Calculated properties

zirconium oxide (P4_2/nmc), Nb(Zr) by r2SCAN with HSE06 band edges (remark: less sure for a partly filled d or f shell; the host's gap may be too narrow; this method missed its lab check) → donor level (0/+) above E_v 4.24 eV, donor level (0/+) below E_c 1.47 eV, acceptor level (-/0) above E_v 4.65 eV, acceptor level (-/0) below E_c 1.05 eV
gaseous InMeEt⁺, cation of: ethyl(methyl)indium by ωB97M-V//ωB97X-D3(BJ) → lowest-energy spin multiplicity 1
transformation of Si(OH)2(CH3)2 + H3PO4 into Si(OH)(CH3)2(OP(O)(OH)2) + H2O with H2O as the solvent, non-ionized species at 1 mol·L⁻¹ in pure water, solvent not modeled explicitly by ωB97M-V/C-PCM//B3LYP-D4 (remark: checked against only a few measurements) → free energy of reaction ΔG_r (T = 25 °C) -2.9 kJ/mol
an isolated pair of neutral Cr and Bi atoms, lowest electronic state found, classical scattering by the repulsive part of the potential, by centre-of-mass energy by scalar-relativistic CCSD(T) (remark: not checked against measurements; less sure, as one determinant describes the pair poorly) → cross section for momentum transfer at an energy of 100 eV 5.02 Å², cross section for momentum transfer at an energy of 300 eV 3.10 Å², cross section for momentum transfer at an energy of 1000 eV 1.67 Å², cross section for momentum transfer at an energy of 3000 eV 0.903 Å²